Computed values

HSEsol gives trigonal BaZnOTe [P3m1] an E_f of -1.77 eV per atom.
HSE06 predicts that orthorhombic CaAl2ThO6 [Pmma] has an E_f of -3.38 eV per atom.
r2SCAN predicts that hexagonal V2IrN [P-6m2] has an E_f of -0.84 eV per atom.
r²SCAN+U predicts that Ca3CoMnO6 [C2/c] has an E_f of -2.63 eV per atom.
r2SCAN predicts that Ti4P7 [Pm] has an E_f of -0.86 eV per atom.
optB86b-vdW gives rhombohedral PaTi2 [R-3m] an E_f of 0.17 eV per atom.
r²SCAN+rVV10 gives hexagonal RbCoGe2O6 [P63/mcm] (no spin) an E_f of -1.83 eV per atom.
r²SCANh predicts that monoclinic SrLaCuH6 [Cm] has an E_f of -0.55 eV per atom.
r²SCAN+rVV10 predicts that RhPo6Cl3 [R-3c] has an E_f of -0.47 eV per atom.
r²SCAN+U predicts that CsCrCl3 [Cc] has an E_f of -1.78 eV per atom.
r2SCAN predicts that tetragonal Co2PdPt4Cu [P4mm] has an E_f of -0.13 eV per atom.
r²SCAN+rVV10 predicts that IrSCl3 [C2] has an E_f of -0.63 eV per atom.
r²SCAN+rVV10 predicts that monoclinic NaLaLu2O5 [Cm] has an E_f of -3.36 eV per atom.
r2SCAN predicts that Lu2CO [R-3m] has an E_f of -2.01 eV per atom.
r²SCAN+rVV10 predicts that tetragonal Ac5SbSe4 [I4/mmm] has an E_f of -2.02 eV per atom.
r²SCAN+rVV10 predicts that tetragonal LiAgTe [I4/mmm] has an E_f of -0.41 eV per atom.
HSEsol predicts that Cs2LiBiBr6 [Fm-3m] has an E_f of -1.48 eV per atom.
r2SCAN predicts that orthorhombic Bi2SiO5 (bismuth metasilicate) [Aem2] (no spin) has an E_f of -1.97 eV per atom.
r2SCAN predicts that tetragonal LuZr2SbO4 [P4/mmm] has an E_f of -3.08 eV per atom.
r2SCAN gives triclinic Li5Ga2Al3O10 [P-1] an E_f of -2.64 eV per atom.
r2SCAN gives orthorhombic TiCrBeB [Pmmn] an E_f of -0.33 eV per atom.
r2SCAN gives CuMgO2 [Cmme] an E_f of -1.83 eV per atom.
r²SCAN+rVV10 predicts that tetragonal Cs2Au2ICl5 [I4mm] has an E_f of -1.21 eV per atom.
r2SCAN predicts that Na2TiF6 [P321] has an E_f of -3.47 eV per atom.
r2SCAN predicts that monoclinic CsTbS2 [C2/c] has an E_f of -1.90 eV per atom.
r2SCAN predicts that NaCrH3 [Pnma] has an E_f of -0.11 eV per atom.
r²SCAN+U gives orthorhombic RbCrHfF7 [Amm2] an E_f of -3.47 eV per atom.
r²SCAN+U+rVV10 gives rhombohedral AlMo(OH)6 [R3] an E_f of -1.66 eV per atom.
r²SCAN+U gives tetragonal FeO2 (iron dioxide) [I41/amd] an E_f of -1.13 eV per atom.
r2SCAN predicts that triclinic K13Fe4O17 [P-1] has an E_f of -1.56 eV per atom.
r2SCAN predicts that tetragonal Na2MoPdAs2 [P-4m2] has an E_f of -0.47 eV per atom.
r²SCAN+rVV10 predicts that Na2Ru(OH)6 [P-1] has an E_f of -1.28 eV per atom.